First-principles data

r²SCAN run on Na4RuH6 (R-3c) finished: upper limit of the phonon spectrum = 1678 cm-1, mean phonon frequency = 614 cm-1, equivalent Debye temperature for the first phonon frequency moment = 1177 K, largest gap in the phonon spectrum = 418 cm-1, ZPE = 114.1 meV per atom, constant-volume specific heat (Cv, 298 K) = 0.799 kJ/(kg K)
r²SCAN run on KH2PO3S (Cm) finished: upper limit of the phonon spectrum = 2874 cm-1, frequency of the uppermost LO branch as q → 0 = 2824 cm-1, mean phonon frequency = 686 cm-1, equivalent Debye temperature for the first phonon frequency moment = 1317 K, largest gap in the phonon spectrum = 1289 cm-1, ZPE = 127.7 meV per atom
r²SCAN+rVV10 run on Ca3AsCl3 (Pm-3m) finished: upper limit of the phonon spectrum = 304 cm-1, frequency of the uppermost LO branch as q → 0 = 304 cm-1, mean phonon frequency = 156 cm-1, equivalent Debye temperature for the first phonon frequency moment = 299 K, largest gap in the phonon spectrum = 18 cm-1, ZPE = 29.0 meV per atom
r²SCAN+rVV10 run on C4H4CuN4O6 (Pmna) finished: upper limit of the phonon spectrum = 3218 cm-1, mean phonon frequency = 872 cm-1, equivalent Debye temperature for the first phonon frequency moment = 1672 K, largest gap in the phonon spectrum = 1559 cm-1, ZPE = 162.1 meV per atom, constant-volume specific heat (Cv, 298 K) = 0.837 kJ/(kg K)
r²SCAN run on CaMgZnF6 (calcium magnesium zinc fluoride) (P-31c) finished: upper limit of the phonon spectrum = 550 cm-1, frequency of the uppermost LO branch as q → 0 = 550 cm-1, mean phonon frequency = 277 cm-1, equivalent Debye temperature for the first phonon frequency moment = 531 K, largest gap in the phonon spectrum = 0 cm-1, ZPE = 51.4 meV per atom
r²SCAN run on Ca2BN2Cl (Pnma) finished: upper limit of the phonon spectrum = 1794 cm-1, mean phonon frequency = 399 cm-1, equivalent Debye temperature for the first phonon frequency moment = 765 K, largest gap in the phonon spectrum = 631 cm-1, ZPE = 74.1 meV per atom, constant-volume specific heat (Cv, 298 K) = 0.740 kJ/(kg K)
r²SCAN run on SrGa2Si2O8 (P21/c) finished: upper limit of the phonon spectrum = 1075 cm-1, frequency of the uppermost LO branch as q → 0 = 1075 cm-1, mean phonon frequency = 451 cm-1, equivalent Debye temperature for the first phonon frequency moment = 864 K, largest gap in the phonon spectrum = 181 cm-1, ZPE = 83.8 meV per atom
r²SCAN+rVV10 run on Sr3As2 (Pnma) finished: upper limit of the phonon spectrum = 202 cm-1, frequency of the uppermost LO branch as q → 0 = 202 cm-1, mean phonon frequency = 115 cm-1, equivalent Debye temperature for the first phonon frequency moment = 220 K, largest gap in the phonon spectrum = 0 cm-1, ZPE = 21.3 meV per atom
r²SCAN run on Rb2Zr(IO3)6 (R-3) finished: upper limit of the phonon spectrum = 865 cm-1, mean phonon frequency = 325 cm-1, equivalent Debye temperature for the first phonon frequency moment = 623 K, largest gap in the phonon spectrum = 200 cm-1, ZPE = 60.4 meV per atom, constant-volume specific heat (Cv, 298 K) = 0.403 kJ/(kg K)
r²SCAN run on Mo9Se11 (P63/m) finished: upper limit of the phonon spectrum = 306 cm-1, mean phonon frequency = 170 cm-1, equivalent Debye temperature for the first phonon frequency moment = 326 K, largest gap in the phonon spectrum = 8 cm-1, ZPE = 31.6 meV per atom, constant-volume specific heat (Cv, 298 K) = 0.270 kJ/(kg K)
r²SCAN+U run on Ca2CoWO6 (calcium cobalt tungsten oxide) (P21/c) finished: upper limit of the phonon spectrum = 820 cm-1, mean phonon frequency = 341 cm-1, equivalent Debye temperature for the first phonon frequency moment = 655 K, largest gap in the phonon spectrum = 90 cm-1, ZPE = 63.5 meV per atom, constant-volume specific heat (Cv, 298 K) = 0.466 kJ/(kg K)
r²SCAN run on indium phosphate (Pnma) finished: upper limit of the phonon spectrum = 1193 cm-1, frequency of the uppermost LO branch as q → 0 = 1193 cm-1, mean phonon frequency = 479 cm-1, equivalent Debye temperature for the first phonon frequency moment = 919 K, largest gap in the phonon spectrum = 228 cm-1, ZPE = 89.1 meV per atom
r²SCAN run on NaPr2OsO6 (sodium praseodymium osmium oxide) (P21/c) finished: upper limit of the phonon spectrum = 708 cm-1, mean phonon frequency = 320 cm-1, equivalent Debye temperature for the first phonon frequency moment = 614 K, largest gap in the phonon spectrum = 36 cm-1, ZPE = 59.6 meV per atom, constant-volume specific heat (Cv, 298 K) = 0.337 kJ/(kg K)
r²SCAN run on YCuW2O8 (yttrium copper tungsten oxide) (P2/c) finished: upper limit of the phonon spectrum = 889 cm-1, frequency of the uppermost LO branch as q → 0 = 889 cm-1, mean phonon frequency = 361 cm-1, equivalent Debye temperature for the first phonon frequency moment = 693 K, largest gap in the phonon spectrum = 10 cm-1, ZPE = 67.2 meV per atom
r²SCAN run on Cu4(NH3)(CN2)2 (P63mc) finished: upper limit of the phonon spectrum = 3472 cm-1, frequency of the uppermost LO branch as q → 0 = 3466 cm-1, mean phonon frequency = 742 cm-1, equivalent Debye temperature for the first phonon frequency moment = 1424 K, largest gap in the phonon spectrum = 1122 cm-1, ZPE = 138.1 meV per atom
r²SCAN+U run on AlTiO3 (aluminum titanium oxide) (P1) finished: upper limit of the phonon spectrum = 793 cm-1, frequency of the uppermost LO branch as q → 0 = 793 cm-1, mean phonon frequency = 431 cm-1, equivalent Debye temperature for the first phonon frequency moment = 827 K, largest gap in the phonon spectrum = 0 cm-1, ZPE = 80.2 meV per atom
r²SCAN run on Zr-Ti-Ni compound ZrTi2Ni9 (R-3m) finished: upper limit of the phonon spectrum = 301 cm-1, mean phonon frequency = 204 cm-1, equivalent Debye temperature for the first phonon frequency moment = 392 K, largest gap in the phonon spectrum = 0 cm-1, ZPE = 38.0 meV per atom, constant-volume specific heat (Cv, 298 K) = 0.384 kJ/(kg K)
r²SCAN run on ScRuP (scandium ruthenium phosphide) (P-62m) finished: upper limit of the phonon spectrum = 416 cm-1, mean phonon frequency = 236 cm-1, equivalent Debye temperature for the first phonon frequency moment = 453 K, largest gap in the phonon spectrum = 0 cm-1, ZPE = 43.9 meV per atom, constant-volume specific heat (Cv, 298 K) = 0.375 kJ/(kg K)
r²SCAN run on BaSrGeO4 (P212121) finished: upper limit of the phonon spectrum = 813 cm-1, frequency of the uppermost LO branch as q → 0 = 813 cm-1, mean phonon frequency = 299 cm-1, equivalent Debye temperature for the first phonon frequency moment = 574 K, largest gap in the phonon spectrum = 268 cm-1, ZPE = 55.7 meV per atom
r²SCAN run on Ta3B4 (tantalum boride) (Immm) finished: upper limit of the phonon spectrum = 787 cm-1, mean phonon frequency = 416 cm-1, equivalent Debye temperature for the first phonon frequency moment = 797 K, largest gap in the phonon spectrum = 240 cm-1, ZPE = 77.3 meV per atom, constant-volume specific heat (Cv, 298 K) = 0.209 kJ/(kg K)
r²SCAN+rVV10 run on phosphoric acid (P21/c) finished: upper limit of the phonon spectrum = 3530 cm-1, frequency of the uppermost LO branch as q → 0 = 3530 cm-1, mean phonon frequency = 924 cm-1, equivalent Debye temperature for the first phonon frequency moment = 1772 K, largest gap in the phonon spectrum = 1350 cm-1, ZPE = 171.8 meV per atom
r²SCAN run on ZnPtF6 (zinc platinum fluoride) (P-31c) finished: upper limit of the phonon spectrum = 644 cm-1, mean phonon frequency = 301 cm-1, equivalent Debye temperature for the first phonon frequency moment = 577 K, largest gap in the phonon spectrum = 180 cm-1, ZPE = 55.9 meV per atom, constant-volume specific heat (Cv, 298 K) = 0.435 kJ/(kg K)
r²SCAN run on Ca-Zn compound CaZn13 (Fm-3c) finished: upper limit of the phonon spectrum = 238 cm-1, mean phonon frequency = 142 cm-1, equivalent Debye temperature for the first phonon frequency moment = 272 K, largest gap in the phonon spectrum = 0 cm-1, ZPE = 26.3 meV per atom, constant-volume specific heat (Cv, 298 K) = 0.376 kJ/(kg K)
r²SCAN run on dihafnium sulfide (P63/mmc) finished: upper limit of the phonon spectrum = 338 cm-1, mean phonon frequency = 180 cm-1, equivalent Debye temperature for the first phonon frequency moment = 345 K, largest gap in the phonon spectrum = 90 cm-1, ZPE = 33.4 meV per atom, constant-volume specific heat (Cv, 298 K) = 0.178 kJ/(kg K)
r²SCAN run on BaEu2PtO5 (P-4b2) (remark: may be too low, without LO-TO splitting) finished: upper limit of the phonon spectrum = 652 cm-1
r²SCAN+U run on BaMnP2O7 (P21/c) finished: upper limit of the phonon spectrum = 1187 cm-1, frequency of the uppermost LO branch as q → 0 = 1187 cm-1, mean phonon frequency = 462 cm-1, equivalent Debye temperature for the first phonon frequency moment = 885 K, largest gap in the phonon spectrum = 170 cm-1, ZPE = 85.8 meV per atom
r²SCAN+rVV10 run on Sm3Au3Bi4 (I-43d) finished: upper limit of the phonon spectrum = 147 cm-1, mean phonon frequency = 89 cm-1, equivalent Debye temperature for the first phonon frequency moment = 170 K, largest gap in the phonon spectrum = 0 cm-1, ZPE = 16.5 meV per atom, constant-volume specific heat (Cv, 298 K) = 0.131 kJ/(kg K)
r²SCAN+rVV10 run on W3MoTe6Se2 (P-6m2) (remark: may be too low, without LO-TO splitting) finished: upper limit of the phonon spectrum = 334 cm-1
r²SCAN run on Na4UO5 (I4/m) finished: upper limit of the phonon spectrum = 697 cm-1, frequency of the uppermost LO branch as q → 0 = 688 cm-1, mean phonon frequency = 288 cm-1, equivalent Debye temperature for the first phonon frequency moment = 553 K, largest gap in the phonon spectrum = 0 cm-1, ZPE = 53.6 meV per atom
r²SCAN run on Cu8O7 (copper oxide) (I-4m2) (remark: may be too low, without LO-TO splitting) finished: upper limit of the phonon spectrum = 676 cm-1
r²SCAN run on full-Heusler Co2FeAl finished: upper limit of the phonon spectrum = 380 cm-1, mean phonon frequency = 256 cm-1, equivalent Debye temperature for the first phonon frequency moment = 492 K, largest gap in the phonon spectrum = 67 cm-1, ZPE = 47.6 meV per atom, constant-volume specific heat (Cv, 298 K) = 0.435 kJ/(kg K)
r²SCAN run on titanium aluminum carbide 312 (P63/mmc) finished: upper limit of the phonon spectrum = 709 cm-1, mean phonon frequency = 388 cm-1, equivalent Debye temperature for the first phonon frequency moment = 744 K, largest gap in the phonon spectrum = 134 cm-1, ZPE = 72.1 meV per atom, constant-volume specific heat (Cv, 298 K) = 0.570 kJ/(kg K) [experimental value: Debye temperature 765 K (312 MAX phase, calorimetric)]